r2SCAN meta-GGA gives ordered CdTe$_{0.25}$Se$_{0.5}$S$_{0.25}$ [P-42m, tetragonal] an E$_{f}$ of -0.70 eV per atom.
revPBE predicts that orthorhombic magnesium silicon nitride (remark: doubtful: it includes the strain energy of another functional's geometry) has an E$_{f}$ of -0.98 eV per atom.
DFT-LDA predicts that ordered In$_{0.2}$Ga$_{0.8}$P [Cm, monoclinic] (remark: doubtful: it includes the strain energy of another functional's geometry) has an E$_{f}$ of -0.35 eV per atom.
MACE-MPA-0 (machine-learned potential) gives Ni2P [P-62m] an E$_{f}$ of -0.49 eV per atom. Measurements on it find a formation enthalpy of -44.17 kcal/mol (298 K).